Computed values

crystal, system, functional, remark, log10 of the uptake rate ratio of W(110) to Si3N4 at 150 °C, log10 of the uptake rate ratio of W(110) to Si3N4 at 250 °C, log10 of the uptake rate ratio of W(110) to Si3N4 at 350 °C
"bare W(110) vs. amorphous Si3N4 (4.3 nm⁻² NH2, 4.3 nm⁻² NH)", "initial uptake of bis(ethylbenzene)molybdenum after the inhibitor bis(dimethylamino)dimethylsilane (100 Pa; a layer with a one-molecule gap in each cell wherever it stays), precursor supplied at 10 Pa", transition-state theory on r2SCAN+rVV10 (no better than guessing on published processes), "this method missed its lab check on sticking probabilities; first steps on ideal surfaces, not a film's selectivity; one patch of a glass that a learned potential made; the slab has a lower form; this approach missed its lab check on selectivity; uptake on Si3N4 is rough; uptake on W(110) may be too high", 18.2, 16.1, 14.6